## barium platinum bromide (BaPtBr5) in C2/c
r²SCAN+rVV10 results
g(EF): 0.030 per eV per atom